First-principles data

r2SCAN gives Ni3IrSi2 [Pmc2_1, no. 26] an average QTAIM charge of Ni of -0.22 e, an average QTAIM charge of Ir of -0.99 e and an average QTAIM charge of Si of 0.83 e.
r2SCAN gives Ba8Pd2In [C2/m, no. 12] an average QTAIM charge of Ba of 0.77 e, an average QTAIM charge of Pd of -1.99 e and an average QTAIM charge of In of -2.14 e.
r2SCAN predicts that Ba2SrPoO6 [R-3, no. 148] has an average QTAIM charge of Ba of 1.60 e, an average QTAIM charge of Sr of 1.60 e, an average QTAIM charge of Po of 2.99 e and an average QTAIM charge of O of -1.30 e.
r2SCAN+rVV10 gives C4H12CuN10O8 [P2_1/c, no. 14] an average QTAIM charge of Cu of 1.13 e, an average QTAIM charge of C of 1.13 e, an average QTAIM charge of O of -0.56 e, an average QTAIM charge of N of -0.67 e and an average QTAIM charge of H of 0.46 e.
r2SCAN+rVV10 gives ZrTeSe [P3m1, no. 156] an average QTAIM charge of Zr of 1.89 e, an average QTAIM charge of Te of -0.84 e and an average QTAIM charge of Se of -1.05 e.
r2SCAN gives TiFeSi2 [Immm, no. 71] an average QTAIM charge of Ti of 1.35 e, an average QTAIM charge of Fe of -0.45 e and an average QTAIM charge of Si of -0.45 e.
r2SCAN+rVV10 gives C14H13AgF6N5P [P-1, no. 2] an average QTAIM charge of Ag of 0.63 e, an average QTAIM charge of C of 0.32 e, an average QTAIM charge of P of 3.99 e, an average QTAIM charge of N of -1.13 e, an average QTAIM charge of H of 0.11 e and an average QTAIM charge of F of -0.83 e.
r2SCAN gives HfTi2TaN4 [P2/m, no. 10] an average QTAIM charge of Hf of 2.08 e, an average QTAIM charge of Ti of 1.78 e, an average QTAIM charge of Ta of 2.00 e and an average QTAIM charge of N of -1.91 e.
r2SCAN predicts that Mg2Hf3Ag2 [Cmmm, no. 65] has an average QTAIM charge of Mg of 1.03 e, an average QTAIM charge of Hf of 0.42 e and an average QTAIM charge of Ag of -1.66 e.
r2SCAN+rVV10 predicts that C5H12BrNO [P2_1/m, no. 11] has an average QTAIM charge of C of 0.34 e, an average QTAIM charge of H of 0.10 e, an average QTAIM charge of O of -1.11 e, an average QTAIM charge of N of -1.09 e and an average QTAIM charge of Br of -0.75 e.
r2SCAN predicts that Mn4Ni15Si [P4/mmm] has an average QTAIM charge of Mn of 0.68 e, an average QTAIM charge of Ni of -0.21 e and an average QTAIM charge of Si of 0.42 e.
r2SCAN gives Y6Ru2Ga [Immm] an average QTAIM charge of Y of 1.19 e, an average QTAIM charge of Ru of -2.46 e and an average QTAIM charge of Ga of -2.19 e.
r2SCAN gives Nd2Mn3Cu9As7 [P-6] an average QTAIM charge of Nd of 1.61 e, an average QTAIM charge of Mn of 0.95 e, an average QTAIM charge of Cu of 0.12 e and an average QTAIM charge of As of -1.02 e.
r2SCAN+U predicts that LiUCl4 [I41/a] has an average QTAIM charge of Li of 0.91 e, an average QTAIM charge of U of 2.17 e and an average QTAIM charge of Cl of -0.77 e.
r2SCAN predicts that CaCoN [P4/mmm] has an average QTAIM charge of Ca of 1.43 e, an average QTAIM charge of Co of 0.14 e and an average QTAIM charge of N of -1.57 e.
r2SCAN predicts that Mg2Ag4Ga5 [Immm, no. 71] has an average QTAIM charge of Mg of 1.53 e, an average QTAIM charge of Ag of -0.66 e and an average QTAIM charge of Ga of -0.09 e.
r2SCAN gives Y2GaSi2 [Immm] an average QTAIM charge of Y of 1.56 e, an average QTAIM charge of Ga of -0.50 e and an average QTAIM charge of Si of -1.31 e.
r2SCAN gives Pt7ZnBi2P2 [I4/mmm, no. 139] an average QTAIM charge of Pt of -0.40 e, an average QTAIM charge of Zn of 0.82 e, an average QTAIM charge of Bi of 0.69 e and an average QTAIM charge of P of 0.31 e.
r2SCAN predicts that Mg2IrGe [P6_3/mmc, no. 194] has an average QTAIM charge of Mg of 1.56 e, an average QTAIM charge of Ir of -2.88 e and an average QTAIM charge of Ge of -0.24 e.
r2SCAN gives La2Pt3AuAl4 [P-4m2, no. 115] an average QTAIM charge of La of 1.62 e, an average QTAIM charge of Pt of -2.83 e, an average QTAIM charge of Au of -1.72 e and an average QTAIM charge of Al of 1.74 e.
r2SCAN gives Th3As2N2 [C2/m] an average QTAIM charge of Th of 2.23 e, an average QTAIM charge of As of -1.60 e and an average QTAIM charge of N of -1.75 e.
r2SCAN gives Cu2RhSeS2 [C2/m] an average QTAIM charge of Cu of 0.53 e, an average QTAIM charge of Rh of 0.48 e, an average QTAIM charge of Se of -0.39 e and an average QTAIM charge of S of -0.57 e.
r2SCAN predicts that Au3InSb2 [I4/mmm] has an average QTAIM charge of Au of -0.62 e, an average QTAIM charge of In of 0.79 e and an average QTAIM charge of Sb of 0.53 e.
r2SCAN predicts that Ca2NiPd3Ge4 [P-4m2, no. 115] has an average QTAIM charge of Ca of 1.44 e, an average QTAIM charge of Ni of -0.24 e, an average QTAIM charge of Pd of -0.81 e and an average QTAIM charge of Ge of -0.05 e.